DFT results

amorphous Ga-Zn oxide (Ga:Zn = 1:1), Ga atom (bonded to 4 O; to 5 O without the defect; 2.75 Å from the defect) at interstitial H (charge -1; as a hydroxyl; nearest metals Ga at 2.5 Å, Zn at 2.6 Å, Zn at 2.7 Å, Ga at 2.7 Å and Ga at 3.6 Å) / r2SCAN (remark: such values missed their lab check; a learned potential made the glass; metals trap two of the electrons; includes a lasting rearrangement of the glass) / ⁷¹Ga C_Q -4.6 MHz / electric field gradient asymmetry parameter 0.82
substitutional S on the Sc sublattice at the Al3Sc(111)/N-terminated wurtzite AlN(000-1) coincidence interface, 1 solute per 1.16 nm², 4:13 surface unit cell match, twist angle 13.9°, AlN strain 3.2% and 3.2% / RPBE (remark: not checked against measurements; an idealized interface, with no sites tried inside the AlN; the solute relaxes over 1 Å off that site) / ΔE_seg for the lowest-energy segregation site, bulk Al3Sc substitutional reference (negative = attractive) -2.19 eV
the gas-phase protolysis SiH2I2 + (CH3)2NNH2 → SiHI2NHN(CH3)2 + H2 / r²SCAN-D4//ωB97X-D3(BJ) / enthalpy of reaction at 298 K -65.1 kJ mol⁻¹
gas-phase oxidative addition Ru(CH3)Cp(CO) + H2O → RuH(CH3)Cp(OH)(CO) / r²SCAN-D4//ωB97X-D3(BJ) (remark: the same calculation in ωB97M-V missed its lab check on activation energies) / activation enthalpy at 298 K relative to the separated reactants on the singlet surface 10.2 kJ mol⁻¹
AlRu (space group #221), Sc(Al) center, chemical potentials bounded by the elemental phases or spontaneous vacancy formation, competing compounds not considered / r2SCAN (remark: not checked against measurements) / Sc impurity formation energy in the Ru-rich limit, referenced to bulk Sc -1.07 eV / Sc impurity formation energy in the Al-rich limit, referenced to bulk Sc 0.36 eV
Si0.5Ge0.5(100) with OH on each dimer's Si and H on its Ge, alternating sides along the row, recoil ejection of Si(OH) from the surface, single-trajectory result for a 8.413 eV outward normal recoil of the whole Si(OH) group, 2 Si-Si and 1 Si-Ge bonds to the surface, Si 2.18 Å below the highest atom, 1.22 nm² cell at 0 K / r²SCAN molecular dynamics / attractive force drawing Si(OH) back to the surface after 103.29 fs 0.63 eV/Å / attractive force drawing Si(OH) back to the surface after 130.29 fs 0.41 eV/Å
CW (space group #187), Cr interstitial migration / PBEsol on r²SCAN geometries (remark: not checked against measurements) / migration energy in the (001) plane 2.50 eV / upper bound on the 3D migration barrier 3.73 eV / solution energy at the highest saddle point, relative to bulk Cr 10.17 eV
Ga vacancy (V_Ga) near the heterojunction of pseudomorphic Al0.5Ga0.5N with GaN(0001), 3.5 Å deep in Al0.5Ga0.5N, from interface 2 (N-polar (000-1) GaN against Al0.5Ga0.5N), 4-fold N coordinated / HISS (remark: one site in one model; the defect moves or rebonds away from this site; a broken-symmetry spin state; the same calculation in HSE06 missed its lab check) / defect effective U parameter centered on charge state +2 -1.25 eV / defect effective U parameter centered on charge state +1 1.30 eV
Si migration in bulk Cu / RPBE (remark: the same calculation in r2SCAN missed its lab check) / total activation energy for diffusion 1.56 eV
bixbyite In2O3 (space group #206), Hf(In)–Mg(In) center, charge-state-specific ground-state geometry / DD-r²SCAN (remark: the supercell may bias an open shell's anisotropy; not checked against measurements) / min. slope of formation energy vs. (001) biaxial tensile strain across orientational variants of the defect, q = +1, EF = VBM 20 meV/% / upper bound over defect orientations of the formation energy change per unit tensile biaxial strain in the (001) plane, charge +1, Fermi level at VBM 83 meV/% / dE_f/dε for uniaxial stress ∥ [110] (ε > 0 in tension, q = +1, EF = E_VBM, min. over orientations) 0 meV/% / strain coefficient of the formation energy (tension positive) for uniaxial loading along [110] with free lateral relaxation, most positive over orientations, charge +1, Fermi level at EV 30 meV/%
aqueous hydrolytic cleavage of the Si–Si bond of SiH3–SiH3 by water, a molecular cluster model of silicon, 1 extra explicit H2O, pure water, direct path, no adduct / PBE0-D3(BJ)/SMD//B3LYP-D4 (remark: this method missed its lab check) / Gibbs energy of activation at 25 °C taken as the largest increase from the reactants or any preceding minimum 152.2 kJ mol⁻¹ / log10 of the reaction rate per bond in 1/s from the Eyring equation for pure water at 25 °C -13.9
a-In–Ga–Zn–O with cation ratio In:Ga:Zn = 3:1:2, In atom (neighbours O at 2.16, 2.18, 2.20, 2.20, 2.22 and 2.30 Å; nearest metal In at 3.18 Å; 5.02 Å from the defect) at an O vacancy with one H 3.6 Å away (charge 0; as H on metal; the missing O was bonded to 3 In and 1 Ga; the metals nearest to the vacant site are Zn at 1.7 Å, Ga at 1.8 Å, In at 2.5 Å, Zn at 2.9 Å and Zn at 3.5 Å) / LAK on r²SCAN geometries (remark: a learned potential made the glass; this form is never the stable one in HSE06) / s-orbital spin population in the atom's PAW sphere 0.006 electrons / atomic p spin population (PAW sphere) 0.004 electrons / local d spin magnetization in the PAW sphere 0.001 electrons
bare Ir(111), C atom (in a molecule with no bond to the surface; bonded to H, N and 2 C; one of 2 alike) of intact adsorbed SiH3(NiPr2), coverage 0.98 per nm² / r²SCAN+rVV10 (remark: at best metastable, as a reacted form is lower) / d_C-H 1.11 Å / d_C-N 1.47 Å / interatomic distance between bonded C atoms 1.52 Å / height z (z = 0 at the top heavy atom of the adsorbate-free surface) 3.4 Å
cubic AsGa, Be(Ga)–S(As) center, charge 0, C3v symmetry, local vibrational mode: the 2nd highest of 2 / RPBE at r²SCAN's lattice / harmonic wavenumber for a supercell of 64 lattice sites with single-k-point sampling 417 1/cm
(101) surface of α-cristobalite SiO2 with 4.9 Q³ silanols/nm², gain peak (mostly the symmetric Si-H stretch of SiH2 bonded to Cl and O) in the infrared difference spectrum (after less before, reacting groups only, field normal to the surface, 20 cm-1 line width) of the step O-SiMe3* + SiH2Cl2 → O-SiH2Cl* + SiMe3Cl (earlier: SiMe3(NMe2) binds at O-H and loses NMe2 as HNMe2), computational cell 1.6 nm² in area / r²SCAN+rVV10 (remark: such values missed their lab check in r2SCAN+rVV10; the product may have lower forms) / harmonic normal-mode frequency 2265 1/cm
the gas-phase dissociation Pd(NH2)(hfac) → Pd(NH2) + hfac, hfac: hexafluoroacetylacetonato / B2GP-PLYP-D3(BJ)//ωB97X-D3(BJ) (remark: not checked against measurements) / BDE at 0 K 3.45 eV
a-In–Ga–Zn–O with cation ratio In:Ga:Zn = 2:3:1, Ga atom (bonded to 4 O; 3.26 Å from the defect) at an O vacancy (charge +2; the missing O was bonded to 1 In and 2 Ga; nearest metals In at 1.9 Å, Ga at 2.5 Å, Ga at 2.6 Å, Ga at 3.0 Å and Ga at 3.3 Å) / LAK on r²SCAN geometries (remark: such values missed their lab check; a learned potential made the glass) / ⁷¹Ga C_Q 13.7 MHz
HfAl2O5 in non-crystalline form, one Kr atom, site of lowest insertion energy in one supercell, nearest atom of the unperturbed glass 2.09 Å from its center, tightest contact Kr–O 2.62 Å / r²SCAN on r²SCAN+rVV10 geometries (remark: not checked against measurements; a learned potential made the glass; bonds of the glass change) / ΔE_sol (free gas → dissolved state, negative if exothermic) 3.16 eV
amorphous indium-zinc oxide (1:2 In:Zn), Zn atom (bonded to 4 O; 2.38 Å from the defect) at interstitial H (charge -1; as a hydroxyl; nearest metals Zn at 2.4 Å, Zn at 2.4 Å, In at 2.6 Å, In at 2.7 Å and Zn at 2.7 Å) / r2SCAN (remark: not checked against measurements; a learned potential made the glass; it may ionize in a larger cell; metals trap two of the electrons, and in HSE06 such forms are almost never as stable as charge +1; includes a lasting rearrangement of the glass; without the cell's charged background, about 0.2 eV higher per unit of positive charge; with the core hole its sign may differ) / Zn 1s BE shift (initial state only) vs. mean Zn BE of the defect-free film 0.47 eV / initial-state zinc 1s core-electron binding energy minus that of the same atom without the defect 0.45 eV
hydroxylated m-ZrO2(-111) slab with 4.5 bridge-bonded OH per nm² of surface, C atom (in C11H19O2; bonded to H and 2 C) of reacted 2,2,6,6-tetramethyl-3,5-heptanedione (enol) (split into C11H19O2 (on Zr) and H (on O)), at a coverage of 0.56/nm² / r²SCAN ΔSCF on r²SCAN+rVV10 geometries (remark: its lab check passed, but had no case like this; other products may be lower) / C 1s core ionization energy (relative to the vacuum level of the surface with no adsorbate, calibrated using one experimental peak) 288.92 eV
one extra Ni atom in phosphosilicate glass whose P:Si atomic ratio is 1:8, charge state 0, averaged over cells / r2SCAN (remark: the glass is a bond-switching model; an electronic state is unsure) / Bader charge of Ni at the highest-energy point of the migration path 0.31 e / total magnetization at the diffusion saddle point 0.7 μB / distance between Ni and the closest neighboring atom in the activated state of migration 1.92 Å / deformation energy of the glass at the diffusion transition state 1.29 eV
Pca2₁ HfO2 with 6.25% Sc on cation sites and 3.12% H on anion sites, at zero stress, one Hf30Sc2O62H2 SQS realization, spatially uniform switching, roles of polar and spacer layers exchanged / HSE06 on r²SCAN+rVV10 geometries (remark: not checked against measurements; may be too low, as this method's own top may lie elsewhere; another path to the same state is lower) / energy barrier for polarization reversal 59.2 meV per formula unit
gallium interstitial near the heterointerface of an amorphous Al2O3 film on amorphous InGa3Zn2O8, 2.3 Å into the amorphous InGa3Zn2O8 from interface 1, bonded to 4 O at charge +3, Fermi level at the VBM of amorphous InGa3Zn2O8, against α-Ga / HSE06 (remark: one site in one model; includes a wider rearrangement of the stack; not converged with the cell's size; an unsure charge correction; a hybrid's energy for a metal is a doubtful reference; not checked against measurements) / defect formation energy in charge state +3 -9.25 eV
amorphous indium-gallium oxide (2:1 In:Ga), In atom (with a share of the trapped electrons; neighbours O at 2.12, 2.16, 2.24 and 2.29 Å; nearest metal In at 3.07 Å; 1.69 Å from the defect) at an O vacancy (charge 0; the missing O was bonded to 4 In; nearest metals In at 1.7 Å, In at 1.9 Å, In at 2.3 Å, In at 2.4 Å and Ga at 3.5 Å) / r2SCAN (remark: not checked against measurements; a learned potential made the glass; it may ionize in a larger cell; with the core hole its sign may differ) / In 1s BE shift (initial state only) vs. mean In BE of the defect-free film 0.62 eV / initial-state indium 1s core-electron binding energy minus that of the same atom without the defect 0.46 eV
CoSi2 (space group #225), vacancy-mediated Sb diffusion, substitutional on the Si site, paired with V_Si / r2SCAN / QTAIM (Bader) net atomic charge of Sb at the saddle point 0.32 e / μ(Sb) at the transition state 0 μB / relaxation volume at the saddle point 6.8 Å³ / d_min(Sb-Co) at the TS 2.40 Å / d_min(Sb-Si) at the TS 2.74 Å
reaction Ni(CH2CHCH2)(Cp)* → Ni(cyclo[CCHCHCHCH])(CH2CHCH2)* + H* on Ni/Si-terminated NiSi(111) precovered with 7.8 Ni per nm², slab area 1.16 × 10⁻¹⁴ cm² per cell / optB88-vdW//rev-vdW-DF2 (remark: the same calculation in rev-vdW-DF2 missed its lab check on clean surfaces' barriers) / transition-state energy relative to the gas-phase reactant -2.74 eV
fourth transition state in the aqueous cleavage of the Si-N bond of Si(OSiH3)(NH2)2-NHSiH3 (a cluster model of silicon oxynitride) by HF with HCl, 3 further explicit waters, etchant at 1 mol/L, its parts already together, associative path; at this point: Si-N breaks / B3LYP-D4/C-PCM / Si–N(leaving group) distance 2.979 Å / magnitude of the imaginary wavenumber 52 1/cm
W_Ga + H near the interface of amorphous HfO2 on amorphous InGaZnO4, a-InGaZnO4 side of interface 1, d = 2.8 Å / HSE06 (remark: one site in one model; includes a wider rearrangement of the stack; an unsure charge correction; its depth differs with its charge; not checked against measurements) / ΔE_pass relative to H2 molecules, EF at mid-gap of a-InGaZnO4 (negative = exothermic) -1.84 eV
dissociation of adsorbed SiH4 into adsorbed SiH3 and H on the Cl-covered, Si-terminated TaSi2(10-12) surface (9.2 Cl nm⁻²), slab area 1.53 × 10⁻¹⁴ cm² per cell / harmonic transition-state theory on RPBE//rev-vdW-DF2 (remark: the surface itself rearranges; an adsorbed state may be short-lived; the layer has a lower arrangement that the search missed; the layer rearranges into a higher form than its reference, and a lower one may exist; may include a further rebuilding of the surface; the layer is metastable; the reactant is unbound in this method, so this means little) / base-10 logarithm of the forward reaction rate constant in s⁻¹ at 200 °C -8.8 / base-10 logarithm of the forward reaction rate constant in s⁻¹ at 300 °C -5.5 / base-10 logarithm of the forward reaction rate constant in s⁻¹ at 400 °C -3.2
Pca2₁ HfO2 with 6.25% Er on cation sites, compensated by vacancies on 1.56% of O sites, 0% biaxially strained (111) film, disorder represented by a single Hf30Er2O63 SQS, concerted polarization flip along the tetragonal pathway / HSE06 on r²SCAN+rVV10 geometries (remark: 4f levels left out) / calculated band gap Eg (at the transition state) 5.42 eV
SiO2 on the polar faces of 4H-SiC, C atom (bonded to 1 N at 1.57 Å and 3 Si at 1.90 to 1.94 Å; bonded to the added N; 1.4 Å into the 4H-SiC from the interface at the Si face (0001) of 4H-SiC) at a Si dangling bond (backed by three C) with N in place of the Si (charge 0; 1.1 Å into the 4H-SiC from the interface at the Si face (0001) of 4H-SiC) in a stack / HSE06 ΔSCF (remark: atoms' shifts narrowly missed their lab check; one small model of the interface) / C 1s BE shift (reference: mean peak position inside defect-free 4H-SiC) 1.29 eV
hydroxylated m-HfO2(-111) surface with 2.3 nm⁻² terminal and 2.3 nm⁻² bridging OH, reaction O-H* + SiH(NMe2)3 → O-SiH(NMe2)2* + HNMe2 (first ligand exchange), simulation box cross-sectional area: 1.31 nm2 / rev-vdW-DF2//r²SCAN+rVV10 (remark: r2SCAN+rVV10 missed its lab check on barriers; a higher saddle may lie on the way) / intrinsic activation energy (adsorbed state to transition state) 0.48 eV / barrier height measured from the separated reactants -0.62 eV